DFT results

According to GGA-PBE, rhombohedral LaYAl2O6 (R32, #155) has an average volume per atom of 11 A^3/atom.
According to r²SCAN, an atomically thin sheet of YNbSe6 has a density of states within about 0.2 eV of the Fermi energy of 0.236 states/eV per atom.
According to GGA-PBE, tetragonal Ba2TiSnO6 (P4/mmm, #123) (under uniaxial strain of +1.2% in the [001] direction) (remark: doubtful) has a hole effective mass (harmonic mean over directions) of 1.337 m_0.
According to GGA-PBE, trigonal InScAl2N4 (P3m1, #156) has a CBM effective mass of 0.28 m_0.